a rearranged form of bare β-Si3N4(0001), after adsorbing 12.0 H per nm², 1.50 nm² cell | r²SCAN+rVV10 (remark: a rebuilt layer, which a real surface needn't reach) | valence-band maximum (VBM) of the upper half-slab on the absolute vacuum scale -5.16 eV | lowest unoccupied state in the upper half of the slab, referenced to the vacuum level -0.58 eV
melt-quenched amorphous InGaZnO$_{4}$ (quench rate 3 K/ps), Zn atom (bonded to 4 O; 2.87 Å from the defect) at an O vacancy (charge +2; the missing O was bonded to 1 Ga and 2 Zn; nearest metals Zn at 2.1 Å, Ga at 2.1 Å, Zn at 2.9 Å, In at 2.9 Å and Ga at 3.1 Å) | DFT-r2SCAN (remark: not checked against measurements; a learned potential made the glass; includes a lasting rearrangement of the glass; without the cell's charged background, about 0.2 eV higher per unit of positive charge; with the core hole its sign may differ) | initial-state zinc 1s core-electron binding energy minus its mean value in the film without defects 0.09 eV | Zn 1s BE shift (initial state only, same atom, defective minus pristine) -0.15 eV
AlN(0001) with 3/4 ML of F (1 ML = one per top-layer Al atom), surface Al atom (bonded to 3 N, and to O of the adsorbate; 1.8 Å below the adsorbate-free surface's top heavy atom) beside intact adsorbed H2O, coverage 1.00 per nm² | r²SCAN ΔSCF on r²SCAN+rVV10 geometries (remark: its lab check passed, but had no case like this; the slab has an unscreened polarization field; the slab's own field lowers the top's lines by roughly 0.55 eV against the substrate's; a bond of the surface opens) | ΔBE(Al 2p3/2) vs. the substrate peak 0.29 eV | initial-state Al 2p3/2 chemical shift referenced to the substrate signal -0.04 eV
monoclinic HfO$_{2}$(-111) bearing 2.3 terminal OH and 2.3 bridging OH per nm² (hydroxylated), reaction O-SiH3* + H2O → O-SiH2(OH)* + H2 (co-reactant's ligand exchange; following O-H* + SiH3(NiPr2) → O-SiH3* + HNiPr2; the grafted Si is bonded to two O of the surface), 1.31 nm² cell | transition-state theory on rev-vdW-DF2//r²SCAN+rVV10 (remark: r2SCAN+rVV10 missed its lab check on barriers; a higher saddle may lie on the way; the barrier may be largely the molecule's release from another site) | log10 of the pseudo-first-order rate constant (s⁻¹) for reaction of a free site with the gas at 1 Torr and 300 °C 4.4 | log10 of the pseudo-first-order rate constant (s⁻¹) for reaction of a free site with the gas at 1 Torr and 400 °C 4.1 | log10(k$_{f}$/s⁻¹) at 100 °C starting from the adsorbed pre-reaction complex 0.9 | log10(k$_{f}$/s⁻¹) at 200 °C starting from the adsorbed pre-reaction complex 3.5 | log10(k$_{f}$/s⁻¹) at 300 °C starting from the adsorbed pre-reaction complex 5.3 | log10(k$_{f}$/s⁻¹) at 400 °C starting from the adsorbed pre-reaction complex 6.5
amorphous Si$_{40}$O$_{70}$ (SiOₓ, x = 1.75), reaction Si-O + HCl → Si-Cl + H-O of one molecule with one Si-O bond, at one 1.62 Å bond picked as typical, with the attacked Si bonded to 3 O and 1 Si, and the leaving O to 2 Si at an angle of 156° to the bond | r²SCAN+rVV10 (remark: not checked against measurements; the glass is a bond-switching model) | energy of the pre-reaction complex relative to the gas-phase molecule and the bare glass 0.86 eV
O-covered Ru(0001) (4.0 O atoms per nm² on the terrace), etch step *RuO3 + *O → RuO4(g) (the Ru is an adatom, and takes O from the terrace), 1.01 nm² cell | RPBE//r²SCAN+rVV10 (remark: not checked against measurements; a lower path may exist; a structure isn't fully relaxed; other bonds change too; the saddle may be that of another motion) | E$_{act}$ 1.16 eV | E$_{a}$,rev (from an intermediate) 0.12 eV
amorphous-phase Zn$_{2}$SiO$_{4}$, reaction Zn-O + H2 → Zn-H + H-O of one molecule with one Zn-O bond, at one 2.07 Å bond picked as typical, with the attacked Zn bonded to 5 O, and the leaving O to 1 Si and 3 Zn at angles of 96°, 117° and 121° to the bond | rev-vdW-DF2 on r²SCAN+rVV10 geometries (remark: the same calculation in r2SCAN+rVV10 missed its lab check on reaction energies; a learned potential made the glass; other bonds change too; the search is unsure in glasses with a metal; reducing the cations instead may be far more favourable) | ΔE$_{rxn}$ (vs. free molecule + empty glass, negative = favourable) 1.57 eV
the aqueous cleavage of the Si-O bond of Si(OH)3-OH by acetic acid, 3 further explicit waters, etchant at 1 mol/L, associative path | PBE0-D3(BJ)/SMD//B3LYP-D4 (remark: this method missed its lab check) | Gibbs free energy of the intermediate (adduct) relative to the separated reactants at 25 °C 50.6 kJ/mol
first saddle point for Sn-N bond cleavage in SnF$_{3}$-NHSn(OH)$_{3}$, a cluster model of an oxidised tin nitride surface, by H$_{3}$PO$_{4}$ in water, 3 further explicit waters, etchant at 1 mol/L, a path on which the metal first binds the new group; at this point: Sn-O forms | B3LYP-D4/C-PCM | distance between the central Sn and the leaving N 2.117 Å | magnitude of the imaginary wavenumber 61 cm-1 | tin–oxygen separation along the forming bond 3.091 Å | angle between the incoming and leaving groups at the reaction center 76 degrees
ZnS (space group F-43m), interstitial Ag at the S core of the 30° Shockley partial, Burgers vector 1/6⟨112⟩, line along ⟨110⟩, glide plane (111), core structure: glide set, unreconstructed, one defect per 15.2 Å of line | DFT-r2SCAN | distance between silver and its closest atom in the bulk, charge +1 2.56 Å | net charge on the silver atom from Löwdin population analysis, for the bulk defect with total charge +1 0.56 e
bare Ir(111), ordered monolayer of the alkyne C6H10 (R-C≡CH → RCC* + ½ H2, R = butyl), 4.49 molecules per nm², 2 per cell | rev-vdW-DF2 (remark: not checked against measurements) | φ (uncoated substrate) 5.79 eV
β-Ga2O3 (space group C2/m), Al on Ga's site next to Ca on Ga's site, charge +1, spin 1, on the Ga site with 6 O at a mean 2.00 Å and the Ga site with 6 O at a mean 2.00 Å, about C1 symmetry, nucleus: O with 2 Ga at 1.90 to 2.07 Å and 1 Ca at 2.31 Å, with the most spin | DFT-HSE06 | isotropic part of the ¹⁷O hyperfine tensor -27.3 MHz | electron–nuclear dipolar coupling constant T for ¹⁷O (A∥ = A$_{iso}$ + 2T) -63.2 MHz | ¹⁷O NQCC -14.2 MHz | η$_{EFG}$ 0.55 | Voronoi spin population of the atom 0.855 electrons | spin-up minus spin-down s occupation in the atom's PAW sphere 0.013 electrons
OH-functionalized Si(100)-(2×1) with one OH/H pair on each dimer, identically oriented throughout the row, reaction O-H* + O-InMe2* → (O)2InMe* + CH4 (later ligand exchange; following O-H* + InMe3 → O-InMe2* + CH4; the grafted In is bonded to one O and one OH of the surface), 1.18 nm² cell | transition-state theory on HSE06-D3(BJ)//r²SCAN+rVV10 with a ωB97M-V cluster correction (remark: r2SCAN+rVV10 missed its lab check on barriers) | log10 of the barrier-crossing rate constant (k in s⁻¹) at 100 °C -3.2 | log10 of the barrier-crossing rate constant (k in s⁻¹) at 200 °C 0.1 | log10 of the barrier-crossing rate constant (k in s⁻¹) at 300 °C 2.3 | log10 of the barrier-crossing rate constant (k in s⁻¹) at 400 °C 3.8
O$_{2}$ adsorbed on bare W-terminated WC(0001), coverage 1.14 per nm², intact | RPBE (remark: at best metastable, as a reacted form is lower in r2SCAN+rVV10) | minimum O-W distance between adsorbate O and surface W 1.89 Å
reaction Si$_{2}$H$_{6}$* → SiH$_{3}$SiH$_{2}$* + H* on Ru/Si-terminated CsCl-type RuSi(110) precovered with 14.4 Si per nm², 0.97 nm² cell | optB88-vdW//rev-vdW-DF2 (remark: not checked against measurements; the surface itself rearranges) | ΔE$_{rxn}$ (species adsorbed separately) -0.60 eV
amorphous mixed oxide of indium, gallium and zinc in the atomic proportions 3:2:1, O atom (bonded to 2 In, 1 Ga and 1 Zn; 2.56 Å from the defect) at an O vacancy (charge +2; the missing O was bonded to 2 In and 1 Ga; nearest metals Ga at 2.3 Å, In at 2.5 Å, In at 2.6 Å, Zn at 2.9 Å and In at 3.1 Å) | DFT-r2SCAN (remark: such values missed their lab check; a learned potential made the glass) | electric quadrupole coupling constant C_Q of the O-17 nucleus -1.65 MHz | quadrupolar asymmetry 0.44